PBEsol gives N migration along the Σ5 (210)[001] symmetric tilt grain boundary in fcc Cu (remark: the same calculation in r2SCAN missed its lab check) a N_i migration barrier, [001] direction of 0.44 eV and a N_i migration barrier, [12̄0] direction of 0.67 eV. PBEsol predicts that nitrogen diffusing along a symmetric Σ3 (112)[11̄0] tilt boundary in FCC iridium (remark: the same calculation in r2SCAN missed its lab check) has a N_i migration barrier, [11̄0] direction of 0.58 eV and a N_i migration barrier, [111̄] direction of 1.57 eV.